dielectric-dependent range-separated hybrid r2SCAN run on Sn on W's site beside a vacancy of Se in free-standing monolayer 2H-WSe2 finished: maximum stable charge state = 1 e, q_min (stable charge states) = -2 e
RPBE//rev-vdW-DF2 run on surface reaction TiCl3_ads → TiCl2_ads + Cl_ads on C54-type TiSi2(131) terminated by both Si and Ti atoms (axis convention a < b < c) finished: forward activation barrier from the adsorbed reactant = 0.88 eV
DFT-PBEsol run on monoclinic HfO2 [P21/c], B on Hf's site, charge -1, B relaxed off the site, like an interstitial beside a vacancy finished: boron–oxygen separation for the 6th closest O in the combined coordination environment of B and its unrelaxed site = 3.20 Å, stretching constant k(B–O) for the 6th nearest O among atoms neighboring B or its starting site = -0.8 eV/Å², interatomic distance between B and the 7th through 8th closest of the oxygen atoms adjacent to it or to its unrelaxed position = 3.25 Å, B–O stretching force constant for the 7th to 8th nearest O among the neighbors of B and of its initial site = -0.7 eV/Å²
B2GP-PLYP-D3(BJ)//ωB97X-D3(BJ) run on gas-phase dissociative electron attachment e⁻ + TaCl4(OEt) → TaCl4⁻ + OEt (remark: not checked against measurements; a ground state's spin is unsure; a structure keeps a stray imaginary mode) finished: thermochemical threshold at 0 K = 2.55 eV